{"formula": "tantalum(III) nitride", "sg": "P-62m", "case": "vacancy-mediated palladium diffusion, on Ta's site, paired with a vacancy of Ta, rich limits set by the pure elements or spontaneous vacancies, ignoring other compounds", "xc": "DFT (r2SCAN)", "remark": "this method missed its lab check; may not be converged with the cell's size; diffusion in real samples may be far faster", "activation energy of diffusion with equilibrium vacancies, Ta-rich [eV]": 6.42, "activation energy of diffusion with equilibrium vacancies, N-rich [eV]": 3.72}
{"formula": "ZrB2", "sg": "P6/mmm", "case": "Si migration by the vacancy mechanism, on Zr's site, paired with a vacancy of Zr, rich limits set by the pure elements or spontaneous vacancies, ignoring other compounds", "xc": "RPBE on r2SCAN geometries", "remark": "the same calculation in r2SCAN missed its lab check; may not be converged with the cell's size; diffusion in real samples may be far faster", "activation energy of diffusion with equilibrium vacancies, Zr-rich [eV]": 8.31, "activation energy of diffusion with equilibrium vacancies, B-rich [eV]": 5.32}
{"formula": "AlOs", "sg": "Pm-3m", "case": "vacancy-mediated iridium diffusion, on Al's site, paired with a vacancy of Al, rich limits set by the pure elements or spontaneous vacancies, ignoring other compounds", "xc": "PBEsol on r2SCAN geometries", "remark": "the same calculation in r2SCAN missed its lab check; an upper bound; diffusion in real samples may be far faster", "activation energy of diffusion with equilibrium vacancies, Os-rich [eV]": 5.80, "activation energy of diffusion with equilibrium vacancies, Al-rich [eV]": 6.51}
{"formula": "AlTa2C", "sg": "P63/mmc", "case": "vacancy-mediated hafnium diffusion, starting from Hf on Al's site and a vacancy of Al, whose lowest pair has Hf moved to Ta's site", "xc": "DFT (r2SCAN)", "remark": "this method missed its lab check; diffusion in real samples may be far faster", "E_a for diffusion, equilibrium c_v, vs. bulk Al [eV]": 4.21}
{"formula": "Mo3Al", "sg": "Pm-3n", "case": "Au migration by the vacancy mechanism, on Mo's site, paired with a vacancy of Mo, rich limits set by the pure elements or spontaneous vacancies, ignoring other compounds", "xc": "PBEsol on r2SCAN geometries", "remark": "the same calculation in r2SCAN missed its lab check; an upper bound; diffusion in real samples may be far faster", "activation energy of diffusion with equilibrium vacancies, Mo-rich [eV]": 5.59, "activation energy of diffusion with equilibrium vacancies, Al-rich [eV]": 5.28}
{"formula": "zirconium(IV) carbide", "sg": "Fm-3m", "case": "vacancy-mediated nickel diffusion, on C's site, paired with a vacancy of C, rich limits set by the pure elements or spontaneous vacancies, ignoring other compounds", "xc": "PBEsol on r2SCAN geometries", "remark": "the same calculation in r2SCAN missed its lab check; diffusion in real samples may be far faster", "activation energy of diffusion with equilibrium vacancies, Zr-rich [eV]": 2.42, "activation energy of diffusion with equilibrium vacancies, C-rich [eV]": 3.39}
{"formula": "aluminium", "sg": "Fm-3m", "case": "vacancy-mediated beryllium diffusion, on Al's site, paired with a vacancy of Al", "xc": "RPBE on r2SCAN geometries", "remark": "the same calculation in r2SCAN missed its lab check on differences between solutes", "diffusion activation energy at the equilibrium vacancy concentration [eV]": 1.04, "diffusion activation energy at constant vacancy concentration [eV]": 0.50}
{"formula": "vanadium(III) nitride", "sg": "P-6m2", "case": "vacancy-mediated platinum diffusion, on N's site, paired with a vacancy of N, rich limits set by the pure elements or spontaneous vacancies, ignoring other compounds", "xc": "optB86b-vdW on r2SCAN geometries", "remark": "the same calculation in r2SCAN missed its lab check; may not be converged with the cell's size; an upper bound; diffusion in real samples may be far faster", "activation energy of diffusion with equilibrium vacancies, V-rich [eV]": 3.54, "activation energy of diffusion with equilibrium vacancies, N-rich [eV]": 6.27}